First-principles data

compound & space group & case & method & remark & highest zone-center phonon [cm-1] \\
\hline
MoZrSe3Te & P3m1, no. 156 & - & r2SCAN+rVV10 & without LO-TO splitting & 327 \\
RbPbH2 & C2 & - & DFT-HSE06 & without LO-TO splitting & 1410 \\
Cs2H2S & C2/c, no. 15 & - & DFT-r2SCAN & without LO-TO splitting & 4297 \\
Zn5CaO6 & C222, no. 21 & - & rigid-ion Morse (force field) & without LO-TO splitting & 649 \\
Ba3STe2 & I4/mmm, no. 139 & - & DFT-PBEsol & without LO-TO splitting & 182 \\
Ni3Ba2 & P-3m1, no. 164 & - & DFT-r2SCAN & without LO-TO splitting & 237 \\
rock-salt HfC & Fm-3m & +2% biaxial strain in the (111) plane & SG4 & without LO-TO splitting & 436 \\
W2Al & I4/mmm & on the lattice of V2Al & DFT-r2SCAN & without LO-TO splitting & 390 \\
HgAg2Br2I2 & P1, no. 1 & - & DFT-r2SCAN & without LO-TO splitting & 143 \\
InCuPdHf & F-43m, no. 216 & +3% biaxial strain in the (110) plane & DFT-r2SCAN & without LO-TO splitting & 167 \\
anti-CdI2-type tantalum hemicarbide & - & +1.6% biaxial strain in the (11-20) plane & vdW-DF-C09 & without LO-TO splitting & 669 \\
ZnNi5Se & P4/mmm, no. 123 & - & SevenNet-l3i5 (machine-learned potential) & without LO-TO splitting & 251 \\
Ca3SrGe4 & Cm, no. 8 & +2% uniaxial strain along [100] & DFT-r2SCAN & without LO-TO splitting & 214 \\
PbAg2SiS2Se2 & Fmm2, no. 42 & - & DFT-r2SCAN & without LO-TO splitting & 502 \\
NbIr & P4/mmm & -1.5% uniaxial strain along [100], other dimensions held & DFT-PBEsol & without LO-TO splitting & 218 \\
NaSnGaF6 & P3 & - & rVV10 & without LO-TO splitting & 486 \\
Au4PdSr & F-43m, no. 216 & - & DFT-PBEsol & without LO-TO splitting & 220 \\
Ir4Sb4Se3S & R3, no. 146 & on the lattice of Ir4Bi4Se3S & DFT-PBEsol & without LO-TO splitting & 300 \\
NbTaK2O6 & Imm2, no. 44 & +1% biaxial strain in the (010) plane & DFT-PBEsol & without LO-TO splitting & 890 \\
VW5N6 & P-6m2, no. 187 & - & DFT-PBEsol & without LO-TO splitting & 586 \\
GaRuZn & Pmmm, no. 47 & - & SevenNet-l3i5 (machine-learned potential) & without LO-TO splitting & 283 \\
Sr2ScSbO6 & I4/m & - & MACE-MPA-0 (machine-learned potential) & without LO-TO splitting & 739 \\
dinickel boride & I4/mcm, no. 140 & at 8 GPa & DFT-PBEsol & without LO-TO splitting & 526 \\
LaBa2SbO6 & R-3, no. 148 & - & DFT-PBEsol & without LO-TO splitting & 700 \\